formula; symmetry; theory; average Y-site bond length (6 nearest neighbors) [Å]
M'-type yttrium tantalate; -; r²SCAN; 2.320
AsGeSe2Y4; P2/m, No. 10; PBEsol; 2.876